First-principles data

AlAs₂Ga₂Sb (C222, no. 21) | AM05 | density of states within about 0.4 eV of the Fermi level 0.350 states/eV per atom
Ba8Ge2AsP (I4/mmm) | HSE | density of states within about 0.4 eV of the Fermi level 0.460 states/eV per atom | shear modulus (Hill average) 12.75 GPa | Young's modulus (Hill average) 32.90 GPa | highest zone-centre vibration of the computed cell 169.6 cm⁻¹ | energy of mixing from Ba4GeP and Ba4GeAs in the P4/mmm structure 0.463 meV/atom | Poisson's ratio (Hill average) 0.290